Simulation summary

With HSE06, we obtain for rhombohedral Na$_4$Tl$_4$Al$_6$Si$_6$O$_{24}$BrF in R3 a computed E$_g$ of 4.77 eV.
With r²SCAN, quasi-harmonic to first order, we obtain for SiOS in I-43m a r2SCAN-calculated average linear thermal expansivity at room temperature of 6.2 10⁻⁶/K, an average linear thermal expansion coefficient from 300 to 1000 K calculated with r2SCAN of 7.6 10⁻⁶/K, an average Grüneisen parameter at room temperature (r2SCAN) of 0.19 and a (∂P/∂T)_V at room temperature (r2SCAN) of 0.22 MPa/K.
With fully quasi-harmonic phonons in HSE06 (with r²SCAN's k-mesh correction), we obtain for MgS in F-43m a directionally averaged coefficient of linear thermal expansion at room temperature from HSE06 within the full quasiharmonic approximation of 5.6 10⁻⁶/K. In experiments on MgS (cubic, Fm-3m), the linear thermal expansion coefficient is 14.6 10⁻⁶/K.
Calculations on a scheelite-type RbTcO$_4$(001) slab with r2SCAN yield an ionization potential of 7.78 eV.